tetragonal Zn2Hg2CdSe5 (I-4m2, no. 119) | vdW-DF2 (remark: doubtful: it includes the strain energy of another functional's geometry) | formation energy per atom: -0.34 eV atom⁻¹
tetragonal Ga3RhSr (I4mm, no. 107) | SevenNet-l3i5 (machine-learned potential) | lowest ω_opt(Γ) (< 0 if imaginary): 57.22 1/cm
CaPtAl (P-62m) | PET-OMAD-S (machine-learned potential) | compression modulus: 91 GPa
hexagonal In2AuIrMg4 (P-6m2, no. 187) | DFT-PBEsol | lowest ω_opt(Γ) (< 0 if imaginary): 29.92 1/cm